DFT results

With DD-PBE0 on HSE06 geometries, we obtain for the (Au$_{\mathrm{Si}}$ + Fe$_{\mathrm{i}}$) complex in Si (charge +1, spin 1, about Cs symmetry, nucleus: Fe with 9 Si at 2.42 to 2.86 Å and 1 Au at 2.59 Å, part of the defect and with the most spin) (remark: may be spin-contaminated) a net spin on the atom (in its Voronoi cell) of 2.444 electrons. With r2SCAN on HSE06 geometries, we obtain for F on O's site next to N on O's site in monoclinic ZrO2 (P21/c) (charge -1, spin 1/2, on the O site with 4 Zr at a mean 2.21 Å and the O site with 3 Zr at a mean 2.09 Å, about C1 symmetry, nucleus: F with 3 Zr at 2.18 to 2.31 Å, part of the defect, 2.18 Å from the atom with the most spin) a net spin on the atom (in its Voronoi cell) of 0.010 electrons. With DD-PBE0 on HSE06 geometries, we obtain for the Be$_{\mathrm{Si}}$ defect in 4H-SiC (4H polytype, charge 0, spin 1, on the hexagonal site of Si, about Cs symmetry, nucleus: Si with 4 C at 1.87 to 1.89 Å, 1.87 Å from the atom with the most spin, mean of 2 alike) a net spin on the atom (in its Voronoi cell) of 0.002 electrons. With HSE06 hybrid DFT, we obtain for the (W$_{\mathrm{Hf}}$ + O$_{\mathrm{i}}$) complex in ordered Hf$_{0.5}$Zr$_{0.5}$O$_{2}$ (Pc) (polar orthorhombic phase, Hf and Zr in alternate (001) planes, charge +1, spin 1/2, about C1 symmetry, nucleus: Hf with 7 O at 2.02 to 2.25 Å, 3.14 Å from the atom with the most spin) (remark: this charge is never the stable one) a net spin on the atom (in its Voronoi cell) of -0.004 electrons and a net d spin on the atom (in its PAW sphere) of -0.004 electrons.